First-principles data

the transition state in the aqueous cleavage of the Al-N bond of AlCl2(H2O)-NHAl(OH)2(H2O) (a cluster model of AlN) by water, 3 further explicit waters, in pure water, hydrolysis; at this point: Al-N breaks and H transfer | ωB97M-V/SMD//B3LYP-D4 | Wiberg bond index (WBI) for the Al-N bond to the departing group: 0.07 | IAO charge on the central Al atom: 1.22 e | IAO-derived partial atomic charge on the N being displaced: -1.09 e